ThBi (#225) was studied in r2SCAN, where its crystallographic density Dx equals 10.71 g/cc, its cohesive energy of the solid equals 4.84 eV/atom and its total density of states (TDOS) at EF equals 0.817 per eV per atom.
Within r2SCAN, YMn2B6 (Immm) is found to have a crystallographic density Dx of 5.34 g/cc, a ΔE vs. competing phases of 5 meV atom⁻¹, a cohesive energy of the solid of 5.87 eV/atom and a total density of states (TDOS) at EF of 0.19 per eV per atom.
Within r2SCAN, sulvanite-type Cu₃TaTe₄ is found to have a crystallographic density Dx of 6.91 g/cc, a ΔE vs. competing phases of -91 meV atom⁻¹ and a cohesive energy of the solid of 3.92 eV/atom.
CrWO₄ (#65) was studied in r2SCAN, where its crystallographic density Dx equals 7.92 g/cc, its ΔE vs. competing phases equals 42 meV atom⁻¹ and its cohesive energy of the solid equals 6.11 eV/atom.
V₉Te₈ (#1) was studied in r2SCAN+rVV10, where its crystallographic density Dx equals 6.40 g/cc, its ΔE vs. competing phases equals 67 meV atom⁻¹, its cohesive energy of the solid equals 4.32 eV/atom and its total density of states (TDOS) at EF equals 0.39 per eV per atom.
KAg₂Cl₃ (#71) was studied in r2SCAN+rVV10, where its crystallographic density Dx equals 4.10 g/cc, its ΔE vs. competing phases equals 29 meV atom⁻¹ and its cohesive energy of the solid equals 3.05 eV/atom.
Within r2SCAN+rVV10, Cd₃Te₂S (#156) is found to have a crystallographic density Dx of 5.53 g/cc, a ΔE vs. competing phases of 45 meV atom⁻¹ and a cohesive energy of the solid of 2.56 eV/atom.
BaAu₃Sb (#129) was studied in r2SCAN, where its crystallographic density Dx equals 11.03 g/cc, its ΔE vs. competing phases equals 85 meV atom⁻¹, its cohesive energy of the solid equals 3.53 eV/atom and its total density of states (TDOS) at EF equals 0.32 per eV per atom.
2H delafossite AgAlO₂ was studied in r2SCAN+rVV10, where its crystallographic density Dx equals 6.35 g/cc, its ΔE vs. competing phases equals -59 meV atom⁻¹ and its cohesive energy of the solid equals 5.38 eV/atom.
Within r2SCAN, Sr₃Ge₄P₆ (#11) is found to have a crystallographic density Dx of 3.96 g/cc, a ΔE vs. competing phases of 37 meV atom⁻¹ and a cohesive energy of the solid of 3.82 eV/atom.
Within r2SCAN, diamond (C) is found to have a crystallographic density Dx of 3.54 g/cc, a ΔE vs. competing phases of 113 meV atom⁻¹ and a cohesive energy of the solid of 7.50 eV/atom. Experiment gives C (Fd-3m) a density of 3.52 g/cm³ (diamond, natural) and a cohesive energy of 171 kcal/mol (diamond, heat of sublimation).
Within r2SCAN, TaAu₂ (#191) is found to have a crystallographic density Dx of 18.61 g/cc, a ΔE vs. competing phases of 49 meV atom⁻¹, a cohesive energy of the solid of 4.94 eV/atom and a total density of states (TDOS) at EF of 0.27 per eV per atom.
Within r2SCAN+U, MgMnTi₂O₆ (#146) is found to have a crystallographic density Dx of 4.26 g/cc and a ΔE vs. competing phases of 3 meV atom⁻¹.
Within r2SCAN, Sc₃In₃Ga₂TaO₁₄ (#150) (spin polarization neglected) is found to have a crystallographic density Dx of 5.83 g/cc, a cohesive energy of the solid of 5.63 eV/atom and a total density of states (TDOS) at EF of 0.044 per eV per atom.
Hf7SiO16 (P1) was studied in HSE06, where its crystallographic density Dx equals 9.44 g/cc and its ΔE vs. competing phases equals 98 meV atom⁻¹.
Mg3In5 (I4/mmm) was studied in r2SCAN, where its crystallographic density Dx equals 5.71 g/cc, its ΔE vs. competing phases equals 17 meV atom⁻¹, its cohesive energy of the solid equals 2.24 eV/atom and its total density of states (TDOS) at EF equals 0.36 per eV per atom.
MnCoSi2 (P21) was studied in r2SCAN, where its crystallographic density Dx equals 6.35 g/cc, its ΔE vs. competing phases equals 51 meV atom⁻¹, its cohesive energy of the solid equals 4.69 eV/atom and its total density of states (TDOS) at EF equals 0.30 per eV per atom.
Within r2SCAN, ZnBeGe₂N₄ (#121) is found to have a crystallographic density Dx of 5.64 g/cc, a ΔE vs. competing phases of 35 meV atom⁻¹ and a cohesive energy of the solid of 4.54 eV/atom.
perovskite GdTiO₃ was studied in r2SCAN, where its crystallographic density Dx equals 7.16 g/cc, its ΔE vs. competing phases equals 2 meV atom⁻¹ and its cohesive energy of the solid equals 6.94 eV/atom.
Cd₂SiTe₄ (#121) was studied in r2SCAN+rVV10, where its crystallographic density Dx equals 5.34 g/cc, its ΔE vs. competing phases equals 12 meV atom⁻¹ and its cohesive energy of the solid equals 2.82 eV/atom.
Within r2SCAN, Fe4Co8GaSi3 (Pm-3m) is found to have a crystallographic density Dx of 7.96 g/cc, a ΔE vs. competing phases of -5 meV atom⁻¹, a cohesive energy of the solid of 4.97 eV/atom and a total density of states (TDOS) at EF of 0.16 per eV per atom.
Within r2SCAN, Ca3LaCr2Ti2O12 (P1) is found to have a crystallographic density Dx of 4.85 g/cc, a ΔE vs. competing phases of 7 meV atom⁻¹ and a cohesive energy of the solid of 6.22 eV/atom.
Within r2SCAN, Sc₂IrO₆ (#150) is found to have a crystallographic density Dx of 5.97 g/cc, a ΔE vs. competing phases of 25 meV atom⁻¹ and a cohesive energy of the solid of 6.02 eV/atom.
Within r2SCAN+rVV10, BiScO₃ (#15) is found to have a crystallographic density Dx of 7.40 g/cc, a ΔE vs. competing phases of 19 meV atom⁻¹ and a cohesive energy of the solid of 5.67 eV/atom.